* ordered Ta<sub>0.5</sub>Nb<sub>0.5</sub>V<sub>2</sub> (F-43m), lattice fixed to that of ZrNbV<sub>4</sub>: HSE06 theoretical energy band gap 0.0 eV